First-principles data

- ordered W0.5Mo0.5S2 (Pm), +0.75% (001) biaxial strain: HSE06@PBE calculated minimum direct energy gap 2.158 eV [measured: unstrained W0.5Mo0.5S2 (alloy, P63/mmc): smallest direct gap 1.86 eV (300 K, A exciton transition energy, exciton binding not added)]
- SrC2N2S2 (C2/c), -0.8% strain applied along the [010] axis: PET-OMat-S (machine-learned potential) energy difference ΔE with respect to the unstrained lattice 0.138 meV/atom, longitudinal stress in uniaxial tension (+) or compression (−) -0.266 GPa
- Ba2Zr2Se3Te3 (P-6m2): DFT-PBEsol density of electronic states g(E) within roughly 0.2 eV on either side of the Fermi level 0.342 states/eV per atom
- SrCaZrMoO6 (Pmmm): DFT-PBEsol density of electronic states g(E) within roughly 0.2 eV on either side of the Fermi level 0.318 states/eV per atom